Computed values

Calculations on Zn4S3O [P3m1, #156] with DFT-PBE (remark: doubtful: it includes the strain energy of another functional's geometry) yield a ZnO–ZnS mixing energy (P63mc endmembers as reference) of 89.28 meV/atom.